Computed values

rev-vdW-DF2 gives sulvanite-type copper tantalum selenide [P-43m] a m_e* of 1.06 m_e.

MS2 gives a neutral Si vacancy (site 2 of 2) in 6R-CaSi2 [R-3m] (24-atom cell) a DOS near E_F (about ±0.4 eV) of 0.220 states/eV per atom.

PBE0@PBE predicts that a (001)-oriented surface of monoclinic GeSiO4 [P2_1] (14.3 Å thick film) has an ionization potential of 9.9 eV.

DFT-r2SCAN predicts that tetragonal La4MnFeCo2Si4 [I-42m] has a DOS near E_F (about ±0.4 eV) of 0.637 states/eV per atom.

PBE+D3(BJ) predicts that Br substituting for Se (next to 3 Mo) in Mo3WS4Se4 [R3m] (1 in 8) has a calculated widest band gap in the vicinity of the Fermi level of 0.440 eV and a calculated ε(lowest unoccupied) − ε(highest occupied) of 0.000 eV.

DFT-PBEsol gives orthorhombic BaSrZrSnO6 [Pmmm] a theoretical density of 6.281 g/cc, an average nearest-neighbor distance of 2.226 Å, an a of 4.143 Å, a lattice constant b of 5.813 Å, a unit-cell edge length c of 5.828 Å and a mean Ba–neighbor distance (12 nearest neighbors) of 2.929 Å.

DFT-PBE predicts that a (100) film of TiO2 (about 14 Å thick, with Se for the outermost O) has an average nearest-neighbor distance of 1.989 Å, a thickness excluding van der Waals radii of 15.09 Å and a minimum distance d_min from a substitution site to any atom in the rest of the slab of 2.515 Å.

DFT-PBE gives monoclinic SiGe3O8 [C2] an atomic volume of 16 A^3/atom.